First-principles data

[r2SCAN with spin–orbit coupling] Ta₂Ru₃Sn₂ in No. 160, p-type conduction (remark: The undoped crystal's own electrons and holes change the coefficient by 10 μV/K or more up to 10¹⁹ per cm³ at 600 K and up to 10¹⁹ at 900 K, and the second set's often at heavier doping and lower temperature too. Those values hang on the gap, and on giving electrons and holes the same relaxation time. HSE06 gives these bands a gap of 0.84 eV): Seebeck coefficient (1e+18 cm⁻³ doping, 600 K) = 172 μV/K, Seebeck coefficient (1e+19 cm⁻³ doping, 600 K) = 433 μV/K, Seebeck coefficient (1e+20 cm⁻³ doping, 600 K) = 258 μV/K, Seebeck coefficient (1e+21 cm⁻³ doping, 600 K) = 94 μV/K